DFT results

Compound	Space group	Functional	Density of states within about 0.2 eV of the Fermi level [states/eV per atom]
SnTe4W	P3m1, No. 156	rev-vdW-DF2	0.579